Calculations on a (100)-oriented NbNO surface (space group I4_1md, no. 109) (5.9 Å thick film) with PBEsol yield a surface energy of 0.88 J/m².

With PBE, we obtain for a (0001)-oriented Mn3Ir surface (space group P6_3/mmc, no. 194) (4.0 Å thick film) (remark: doubtful) a work function of 5.03 eV.

With PET-OMat-S (machine-learned potential), we obtain for a neutral Se vacancy in TiSeS (space group P-3m1) (24-atom cell, from the pure elements) (remark: doubtful: it includes the strain energy of another functional's geometry) a formation energy of 2.10 eV.

Calculations on a platinum substitutional on lithium (Pt(Li)) (site 2 of 3) in monoclinic Li2MnO3 (on 1 of 12 sublattice sites) with revPBE (remark: doubtful: it includes the strain energy of another functional's geometry) yield a substitution energy of 5.99 eV.

With PBE, we obtain for a (0001)-oriented hexagonal chromium disilicide surface (10.6 Å thick film) (remark: doubtful) a mean distance to the nearest neighbour of 2.407 Å, a distance between the film's outermost nuclei of 8.584 Å and a shortest distance between two atoms of 2.339 Å.

With r2SCAN+D3(BJ), we obtain for a neutral selenium monovacancy (V(Se)) in HfSSe (space group P2_1/m, no. 11) (periodic cell with 24 atoms) a mean outward shift of the defect site's first shell of neighbours of 0.340 Å and a largest shift of a host atom of 0.361 Å.

Calculations on a neutral O vacancy (3-fold site) in grattarolaite (Fe3PO7) (space group R3m) (33-atom cell) with LDA (remark: not the ground state) yield a net spin moment of the cell of 43 μB and a largest spin moment on one atom of 4.114 μB.

With PBEsol, we obtain for a film with its surfaces parallel to the (11-20) planes of Ga2PSb (~8 Å thick) an electron affinity of 3.80 eV.

Calculations on a (0001)-oriented hexagonal sodium bismuthide surface (space group P6_3/mmc, no. 194) (11.2 Å thick film) with PET-MAD-S 1.6 (machine-learned potential) yield a surface energy of 0.36 J/m².

Calculations on a (10-11)-oriented alpha-titanium sesquioxide surface (8.3 Å thick film) with PBE yield a work function of 3.35 eV. Measurements on Ti2O3 (R-3c) find a work function of 3.9 eV (single crystal, (10-12) face, UHV cleaved).

Calculations on a selenium substitutional on chlorine (Se(Cl)) in K2O6BrCl (space group R3m, no. 160) (on 1 of 4 sublattice sites) with r2SCAN+rVV10 yield a substitution energy of -1.57 eV.

With PBE, we obtain for SiGe (space group Pm) a formation energy of 0.02 eV per atom.

Calculations on an isolated sheet of Si3H (outermost H replaced by Cl) with HSE06 yield a theoretical band gap of 1.62 eV.

Calculations on In4GaP5 (space group R3m) with PBE yield an electron effective mass of 0.06 electron masses.

With PBE, we obtain for the (11-20) surface of NiCo2SiGe (space group P3m1) (7.6 Å film) (remark: doubtful: it includes the strain energy of another functional's geometry) a surface energy of 1.68 J/m².

Calculations on a (001)-oriented InScAl2O6 surface (space group P2_1/c, no. 14) (10.3 Å thick film) with vdW-DF-cx yield an electron affinity of 5.30 eV.

Calculations on an isolated sheet of Bi2Sb2TeSe5 with PBE yield an energy of mixing from BiSbTe3 and BiSbSe3 as such sheets of 20.72 meV/atom.

Calculations on a (110)-oriented VTiTaC3 surface (space group I4mm, no. 107) (6.5 Å thick film) with PBE yield a work function of 3.78 eV.

With r2SCAN+SOC, we obtain for a (11-20)-oriented Ag3In surface (space group P-6m2, no. 187) (7.7 Å thick film) (remark: doubtful) a density of states within about 0.2 eV of the Fermi level of 0.279 states/eV per atom.

Calculations on the (100) surface of CdZnTe2 (space group Pmn21) (9.0 Å film) with PBE yield a surface energy of 0.16 J/m².

With MACE-MPA-0 (machine-learned potential), we obtain for Fe2Co6PdPtNi6 (space group I4mm, no. 107) a formation energy of -0.01 eV per atom.

Calculations on the (110) surface of R-Nb2O5 (space group C2/m) (3.7 Å film) with HSE06@PBE yield an electron affinity of 3.41 eV. Measurements on Nb2O5 (phase not stated) find an electron affinity of 4.25 eV.

Calculations on CdSn5O6 (space group Pmm2) with r2SCAN+rVV10 yield a density of states within about 0.4 eV of the Fermi level of 0.112 states/eV per atom.

With r²SCAN, we obtain for a (100)-oriented WPt3 surface (space group I4/mmm, no. 139) (5.9 Å thick film) a surface energy of 2.62 J/m².